According to DFT-r2SCAN, ZrNbAs [#62] has a quadrupole coupling size (Nb) of 40.4 MHz, a highest NQR line (Nb) of 6.67 MHz, a field gradient Vzz (As) of 4.28 ×10²¹ V/m², a field gradient's asymmetry (As) of 0.19, a quadrupole coupling size (As) of 32.2 MHz and a highest NQR line (As) of 16.2 MHz. At the DFT-r2SCAN level, GdCu2In [Fm-3m] shows a states at the Fermi level of 0.35 per eV per atom. According to r2SCAN+U, Pb₂Mn₂CrO₉ [#2] has a bulk modulus of 68 GPa. At the DFT-r2SCAN level, TiNb₂P [#63] shows a field gradient Vzz (Ti) of 2.22 ×10²¹ V/m², a field gradient's asymmetry (Ti) of 0.55, a quadrupole coupling size (Ti) of 13.3 MHz, a highest NQR line (Ti) of 2.75 MHz, a field gradient Vzz (Nb) of -3.82 ×10²¹ V/m² and a field gradient's asymmetry (Nb) of 0.90.